DFT results

α-quartz SiO2(0001) with a geminal silanol density of 9.7 nm⁻², etch step (*O)SiF3 + CH3F(g) → *OCH3 + SiF4(g) (CH3F breaking the last Si-O back bond; once the site has reacted with 1 HF), lateral cell size: 1.44 nm²; r²SCAN+rVV10; calculated electronic band gap of the thin slab prior to the step, with surface states included: 6.26 eV
(100) surface of Si0.5Ge0.5 in the 2×1 reconstruction with one F at each end of every dimer, etch step (*Ge)(*Si)GeF2 + H(g) → (*Ge)GeHF2 + *Si• (H• breaking the Ge-Si back bond, from the Ge side; once the site has reacted with 1 F2), at a site with one Ge that starts bonded to F at 1.72, F at 1.78, Si at 2.40 and Ge at 2.43 Å, whose 2.40 Å bond breaks, 1.22 nm² cell; HSE06-D3(BJ)//r²SCAN+rVV10 (remark: its k-points omit Γ, so the gap may be too wide; one random arrangement of the alloy); calculated electronic band gap of the thin slab prior to the step, with surface states included: 1.91 eV; slab valence band maximum (VBM) including surface states, relative to vacuum, before reaction: -7.36 eV; slab LUMO energy vs. vacuum before the reaction step: -5.45 eV